Au<sub>4</sub>Sb<sub>2</sub>Sr<sub>3</sub> [C2/m]
functional: r²SCAN+rVV10
volume-normalized absorption cross section of a small nanosphere in water (400–700 nm): 18 μm²/μm³
volume-normalized absorption cross section of a small nanosphere in water (700–1350 nm): 6.2 μm²/μm³

Sc<sub>2</sub>Si<sub>2</sub>Zr [P4/mbm]
functional: r²SCAN
volume-normalized absorption cross section of a small nanosphere in water (400–700 nm): 16 μm²/μm³
volume-normalized absorption cross section of a small nanosphere in water (700–1350 nm): 8.2 μm²/μm³

GaRuSrZn<sub>2</sub> [P4/mmm]
functional: r²SCAN
volume-normalized absorption cross section of a small nanosphere in water (400–700 nm): 13 μm²/μm³
volume-normalized absorption cross section of a small nanosphere in water (700–1350 nm): 15 μm²/μm³

CaIr<sub>4</sub>La [F-43m]
functional: r²SCAN
volume-normalized absorption cross section of a small nanosphere in water (400–700 nm): 14 μm²/μm³
volume-normalized absorption cross section of a small nanosphere in water (700–1350 nm): 2.4 μm²/μm³

Rh3AuB [R-3m]
functional: r²SCAN
volume-normalized absorption cross section of a small nanosphere in water (400–700 nm): 18 μm²/μm³
volume-normalized absorption cross section of a small nanosphere in water (700–1350 nm): 3.2 μm²/μm³

Mo<sub>13</sub>Ta<sub>3</sub> [Amm2]
functional: r²SCAN
volume-normalized absorption cross section of a small nanosphere in water (400–700 nm): 9.9 μm²/μm³
volume-normalized absorption cross section of a small nanosphere in water (700–1350 nm): 3.9 μm²/μm³

CuPd<sub>4</sub>Y<sub>5</sub> [P4/mmm]
functional: r²SCAN
volume-normalized absorption cross section of a small nanosphere in water (400–700 nm): 33 μm²/μm³
volume-normalized absorption cross section of a small nanosphere in water (700–1350 nm): 7.7 μm²/μm³

BiIn<sub>2</sub>Te [R-3m]
functional: r²SCAN+rVV10
volume-normalized absorption cross section of a small nanosphere in water (400–700 nm): 12 μm²/μm³
volume-normalized absorption cross section of a small nanosphere in water (700–1350 nm): 5.6 μm²/μm³